Simulation summary

BiSnSbTe₄, freestanding sheet / r2SCAN (remark: doubtful) / electron affinity: 4.29 eV
bismuth oxyiodide (BiOI), freestanding sheet / RPBE / electron affinity: 4.37 eV
ordered InTe₀.₂₅Se₀.₂₅S₀.₅, freestanding sheet / PBEsol (remark: doubtful) / electron affinity: 4.24 eV
SnTiHf₂S₈, freestanding sheet, uniaxially strained in-plane by +1.5%, normal to a shortest lattice vector / PBE / electron affinity: 5.68 eV